Simulation summary

Compound, Symmetry, System, Functional, Remark, Result
triclinic AgMnInTe3, No. 1, (100) plane strained biaxially by -3%, WC, -, net magnetization 0.00 Bohr magnetons per atom
Ge3Se4O2, P1, "+2.4% biaxial strain in the (010) plane, other dimensions held", GW (G₀W₀@r2SCAN), -, "theoretical direct gap Eg,dir 2.772 eV"
monoclinic ordered LuAl0.5In0.5O3, No. 14, -, r2SCAN, -, lowest optical-branch frequency at the BZ center (negative for an imaginary mode) 74.69 cm⁻¹; mean high-frequency relative permittivity 4.039; static refractive index n(0) averaged over directions 2.010
rhombohedral ordered ScSe0.5S0.5, No. 166, -, PET-OMat-S (machine-learned potential), -, bulk modulus B 87 GPa
Y2Cu2GeSn, P3m1, -, PET-OMAD-S (machine-learned potential), -, lowest optical-branch frequency at the BZ center (negative for an imaginary mode) 104.5 cm⁻¹
orthorhombic NiAl2, No. 63, -, HSE06, -, DOS near EF (about ±0.2 eV) 0.344 states/eV per atom
trigonal Se, No. 152, (0001) plane strained biaxially by +4.5%, rev-vdW-DF2, -, energy relative to the unstrained structure 7.250 meV/atom; average in-plane stress (σxx + σyy)/2 (tensile > 0) 0.990 GPa
orthorhombic Ag4Cd, No. 71, keeping the Ag4Zn lattice, PET-MAD-S 1.6 (machine-learned potential), -, lowest optical-branch frequency at the BZ center (negative for an imaginary mode) 61.94 cm⁻¹
orthorhombic ordered Sn0.1Ge0.3Si0.6, No. 44, (100) plane strained biaxially by -1.5%, BEEF-vdW, "doubtful: differences from other cells or methods may come from unequal k-meshes, smearings or other settings; without LO-TO splitting", top zone-centre optical mode 482 cm⁻¹
orthorhombic La2Pt2Hg, No. 71, -, PBEsol, -, bulk modulus B 96 GPa
orthorhombic ordered Zn0.25Hg0.75Se0.5Te0.5, No. 35, -, LDA, -, volume per atom 28.8 Å^3/atom
tetragonal MnNi5P, No. 123, -, PBEsol, -, DOS near EF (about ±0.2 eV) 0.426 states/eV per atom; spin polarisation near the Fermi level 61.04 %; G_Hill 94.28 GPa; isotropic Young's modulus in the Voigt–Reuss–Hill (VRH) scheme 245.8 GPa; stiffness matrix element C11 303.7 GPa; stiffness matrix element C12 169.1 GPa